First-principles data

Task: estimate the PBE0@PBE result for YInGa4Al2N8 (space group Pm).
Answer: calculated band gap 3.3 eV

Task: estimate the r2SCAN+rVV10 result for CdZnO2 (space group R3m).
Answer: calculated band gap 0.3 eV

Q: What does PW91 give for Li2TaNbO6 (space group R3)?
A: The calculated band gap is 3.3 eV.

Task: estimate the DFT-PBEsol result for TaNbO5 (space group Pm) (+1.6% biaxial strain in the (001) plane).
Answer: calculated band gap 1.5 eV

Task: estimate the WC result for a 2D sheet of Ta2MoS5Se.
Answer: calculated band gap 0.2 eV

Task: estimate the DFT-PBEsol result for HfTiFe2H2 (space group Amm2).
Answer: calculated band gap 0.0 eV

Q: What does DFT (LDA) give for Ga3N2Sb (space group P3m1) (+0.75% biaxial strain in the (0001) plane)?
A: The calculated band gap is 0.0 eV.

Task: estimate the PBE0@PBE result for KAu3S2 (space group C2/m).
Answer: calculated band gap 2.7 eV

Task: estimate the B3LYP result for ordered Sn0.5Si0.5C (space group P63mc).
Answer: calculated band gap 2.5 eV

When unstrained RuO2 (rutile, P42/mnm) is measured, the band gap is 0 eV (metallic, no gap).
Q: What does optB88-vdW give for rutile-type ruthenium dioxide (-1% uniaxial strain along [001])?
A: The calculated band gap is 0.0 eV.

Task: estimate the WC result for NiFe (space group C2/m) (-1.6% uniaxial strain along [001]).
Answer: calculated band gap 0.0 eV

Q: What does HSE06@PBE give for SrMgBr4 (space group R-3m)?
A: The calculated band gap is 3.7 eV.

Task: estimate the DFT-PBEsol result for TaSbO5 (space group Cmcm).
Answer: calculated band gap 1.0 eV

Task: estimate the HSE06@PBE result for scheelite-type strontium molybdate (+3% uniaxial strain along [001]).
Answer: calculated band gap 5.5 eV

Q: What does DFT-HSE06 give for CaTiO2Se (space group P3m1)?
A: The calculated band gap is 1.6 eV.

Q: What does DFT-PBE give for LaSc2S4Br (space group P4/mmm) (+1.5% shear strain between [001] and [100])?
A: The calculated band gap is 0.6 eV.